Simulation summary

Task: estimate the harmonic transition-state theory on r2SCAN+rVV10//rev-vdW-DF2 result for MoOCl₃* → MoOCl₂* + Cl* on Mo(110) precovered with 10.7 H/nm² (cell cross-section 1.12 nm^2) (remark: the same calculation in rev-vdW-DF2 missed its lab check on clean surfaces' barriers; it may split as it lands; the barrier may be too low, as DFT didn't follow the whole path; may be too fast, as any rise to the separated fragments isn't counted).
Answer: log10 of the forward rate constant in s⁻¹ (200 °C) 9.4, log10 of the forward rate constant in s⁻¹ (300 °C) 10.1 and log10 of the forward rate constant in s⁻¹ (400 °C) 10.5

Q: What does DD-PBE0 on HSE06 geometries give for a nearest-neighbor S_{C}–v_{Si} pair in 4H-carborundum (P6₃mc) (4H polytype, charge +1, spin 3/2, on the hexagonal site of Si and the quasi-cubic site of C, about Cs symmetry, nucleus: C with 4 Si at 1.88 to 1.89 Å, 2.91 Å from the atom with the most spin, mean of 2 alike) (remark: a state with opposed spins is lower; the ground state is unsure)?
A: The isotropic ¹³C hyperfine coupling a is 6.08 MHz, the axial ¹³C hyperfine coupling b (A∥ = a + 2b) is 1.86 MHz and the net spin on the atom (in its Voronoi cell) is 0.050 electrons.

Q: What does r2SCAN+rVV10 give for the etch step *OH + *OH → *O + H2O(g) (H2O forming from OH and a neighbouring OH; once the site has reacted with 2 HBr) on clean monoclinic WO₃(001) surface (1.08 nm^2 surface supercell) (remark: not checked against measurements; the initial surface may have a lower form)?
A: The activation barrier is 0.90 eV and the reverse barrier (from the adsorbed products) is 1.07 eV.

Task: estimate the ωB97X-D3(BJ) result for the transition state of the gas-phase addition MoO2(acac)2 + BH3 → MoH(O)(BH2O)(acac)2 (singlet path, step 2 of 2; acac: acetylacetonate).
Answer: B-H distance (bond that the reaction breaks) 2.27 Å, B-H Mayer bond order (bond that the reaction breaks) 0.03, Mo-H distance (bond that the reaction forms) 1.66 Å, Mo-H Mayer bond order (bond that the reaction forms) 0.92, B-O distance (bond that the reaction forms) 1.35 Å and B-O Mayer bond order (bond that the reaction forms) 1.18

Q: What does harmonic transition-state theory on rev-vdW-DF2 give for the elementary step Si₂H₆* → SiH₃SiH₂* + H* on the Si termination of tetragonal MoSi₂(112) at 7.3 nm⁻² O precoverage (cell cross-section 1.24 nm^2) (remark: this method missed its lab check on clean surfaces' barriers; the surface itself rearranges; the layer rearranges into a lower form than its reference; counts from the reactant's rearranged layer; may include a further rebuilding of the surface; a lower path may have been missed)?
A: The log10 of the backward rate constant in s⁻¹ (300 °C, per site at unit coverages) is 6.7.

Task: estimate the PBEsol on r2SCAN geometries result for a W_{Ta} center in tetragonal Ta₄N₅ (I4/m) (rich limits from the elemental reference phases or the onset of spontaneous vacancy formation, neglecting secondary compound phases) (remark: not checked against measurements).
Answer: solution energy (Ta-rich, W from bulk W) 2.11 eV and solution energy (N-rich, W from bulk W) -0.73 eV

Task: estimate the HSE06 on r2SCAN geometries result for an O atom (bonded to 4 In; 3.34 Å from the defect) at an O vacancy with one H 2.3 Å away (charge -1; as H on metal; the missing O was bonded to 1 In and 2 Zn; the metals nearest to the vacant site are Zn at 1.5 Å, Zn at 1.6 Å, In at 1.8 Å, In at 3.0 Å and In at 3.7 Å) in amorphous In-Zn mixed oxide with a molar In-to-Zn ratio of 5:1 (remark: such values missed their lab check; a learned potential made the glass; it may ionize in a larger cell; metals trap two of the electrons, and in HSE06 such forms are almost never as stable as charge +1).
Answer: quadrupole coupling C_Q of ¹⁷O 2.24 MHz

Task: estimate the r2SCAN+rVV10 result for one C atom on free-standing graphene with a divacancy rebuilt as three pentagons and three heptagons (remark: barely checked against measurements).
Answer: binding energy (at its deepest site, against the free atom, positive if bound) 4.45 eV and energy relative to an adatom on the pristine sheet (at its deepest site) -3.45 eV